Simulation summary

gas-phase reaction Ti(NMe2)4(NH2Me) → Ti(NMe2)4 + MeNH2 by CCSD(T)//PBE0-D3(BJ) (remark: not checked against measurements) -> bond strength as the dissociation enthalpy at T = 298 K 28.5 kJ mol⁻¹
non-crystalline InGaZnO4, Zn atom (bonded to 5 O; 3.94 Å from the defect) at an O vacancy holding one H (charge -1; as H on metal; the missing O was bonded to 3 In and 1 Ga; nearest metals In at 2.1 Å, In at 2.3 Å, Ga at 2.4 Å, In at 2.6 Å and Ga at 3.7 Å) by HSE06 on r2SCAN geometries (remark: such values missed their lab check; a learned potential made the glass; metals trap two of the electrons, and in HSE06 such forms are almost never as stable as charge +1) -> ⁶⁷Zn quadrupole coupling constant (C_Q) 21.0 MHz
rearranged form of bare β-Ga2O3(010), recoil ejection of O from the surface, kick along the outward normal to the O atom, which has 2 O-Ga bonds to the surface and is outermost, 1.37 nm² cell at 0 K by r2SCAN+rVV10 on r2SCAN geometries (remark: not checked against measurements) -> E_removal (neutral O to infinite separation, unrelaxed) 6.38 eV
gas-phase electron-impact dissociative ionization e + Ru(CO)3(OH2) → Ru(CO)2(OH2)⁺ + CO + 2e by r2SCAN-D4//ωB97X-D3(BJ) (remark: not checked against measurements) -> thermochemical threshold E_th(0 K) 8.76 eV
decomposition of adsorbed CHCHCCHCHCHC to adsorbed CCHCHCHC and adsorbed C2H2 on the Rh(111) surface by rev-vdW-DF2 (remark: not checked against measurements) -> reaction energy with each species adsorbed separately -0.01 eV
ZrO2:Ce (Pca2₁, Ce on 6.25% of cation sites), film orientation (111), biaxial strain -1%, one Zr30Ce2O64 SQS, switching path: uniform, via Pbcm, oxygen through the cation planes by r2SCAN+rVV10 (remark: not checked against measurements) -> transition-state energy for polarization switching, relative to the initial polar state 125.0 meV per formula unit, energy difference between the reversed and initial states at fixed dopant positions 2.5 meV per formula unit, spontaneous polarisation along c, taken as half the switched charge 67.0 μC/cm2, out-of-plane component of the spontaneous polarization (P_s) 39.5 μC/cm2
bare wurtzite ZnO(10-10), ordered monolayer of the phosphonic acid C7H9O3P (R-PO(OH)2 → RPO3H* + H*, R = benzyl, H* on a surface anion), Γ = 3.98 molecules nm⁻², 2/cell by BEEF-vdW on rev-vdW-DF2 geometries (remark: not checked against measurements; protons moved, so the layer isn't quite the equation's product) -> energy of reaction per attached molecule starting from the unfunctionalised substrate and the gas (negative if downhill) -2.72 eV
L1₂-ordered Pt3Ag, r2SCAN-relaxed structure by r2SCAN+SOC + Boltzmann transport with a constant relaxation time (remark: the same calculation in r2SCAN missed its lab check on Hall coefficients for a constant mean free path) -> ordinary R_H (295 K, B → 0) -0.650 ×10⁻¹⁰ m³/C
gaseous Zn(hmds)2, hmds: bis(trimethylsilyl)amido by PBE0-D3(BJ) -> permanent dipole moment 0.02 D, HOMO energy, E_HOMO -6.71 eV, computed HOMO–LUMO gap 6.23 eV, zero-point vibrational energy (ZPVE) 1198.8 kJ mol⁻¹, standard molar entropy S°_m(298 K) 867 J/(mol K), harmonic IR peak position of the most intense band 907 cm^-1
the gas-phase dissociation Zr(iPr)(OMe)3 → Zr(OMe)3 + iPr by r2SCAN-D4//ωB97X-D3(BJ) (remark: not checked against measurements) -> 0 K bond dissociation energy 2.40 eV
m-zirconia, substitutional Si on the Zr site, charge -1, spin 1/2, about C1 symmetry, nucleus: O with 3 Zr at 2.06 to 2.17 Å, 2.82 Å from the atom with the most spin by HSE06 -> isotropic ¹⁷O hyperfine constant A_iso -25.6 MHz, anisotropic ¹⁷O hyperfine coupling constant b (A∥ = a + 2b) -2.36 MHz, C_Q(¹⁷O) -0.89 MHz, asymmetry of the EFG tensor 0.28, Voronoi atomic spin population ρ 0.033 electrons, s-orbital spin population in the atom's PAW sphere 0.003 electrons
gas-phase dissociative electron attachment e⁻ + SiCl2(OSiMe3) → SiCl(OSiMe3)⁻ + Cl by ωB97M-V//ωB97X-D3(BJ) (remark: not checked against measurements) -> thermochemical threshold E_th(0 K) 2.22 eV
GaN (space group P63mc), wurtzite structure, under a constant hydrostatic pressure of 4 GPa, in tension along [2-1-10], other stresses relaxed, stress and strain counted from the hydrostatic state by PBEsol -> true stress at 15% elongation 31.5 GPa, true stress at 17.5% elongation 34.2 GPa, true stress at 20% elongation 36.0 GPa, true stress at 22.5% elongation 36.6 GPa, true stress at 23.8% elongation 36.6 GPa, true stress at 24.4% elongation 36.2 GPa
single gas-phase pair of neutral Ni and Zr atoms, lowest state found, φ defined by V(r) = (Z_1Z_2e²/4πε_0r)φ(r) by scalar-relativistic r2SCAN (remark: not checked against measurements) -> screening function Φ(R = 0.6 Å) 0.0370, screening function Φ(R = 0.7 Å) 0.0233, screening function Φ(R = 0.8 Å) 0.0148
NH3 on Al-terminated γ-TiAl(110) by detailed balance with unit sticking on RPBE//rev-vdW-DF2 (remark: the same calculation in rev-vdW-DF2 missed its lab check on binding energies) -> desorption rate constant at 200 °C, log10(k/s⁻¹) 9.8, desorption rate constant at 300 °C, log10(k/s⁻¹) 10.7, desorption rate constant at 400 °C, log10(k/s⁻¹) 11.2
gas-phase reaction Al(CH3)3 + cyclo[OSiH2OSiH2] → Al(OSiH2OSiH2CH3)(CH3)2, second reactant: a molecular model of a siloxane ring of two Si; surface modeled: silica by transition-state theory with Eckart tunneling on PW6B95-D3(BJ)//ωB97X-D3(BJ) (remark: not checked against measurements; overstated, as the saddle lies below the reactants) -> log₁₀ of the second-order rate constant (cm³ molecule⁻¹ s⁻¹) in the infinite-pressure limit at 100 °C -9.5, log₁₀ of the second-order rate constant (cm³ molecule⁻¹ s⁻¹) in the infinite-pressure limit at 200 °C -9.5, log₁₀ of the second-order rate constant (cm³ molecule⁻¹ s⁻¹) in the infinite-pressure limit at 300 °C -9.7, log₁₀ of the second-order rate constant (cm³ molecule⁻¹ s⁻¹) in the infinite-pressure limit at 400 °C -10.2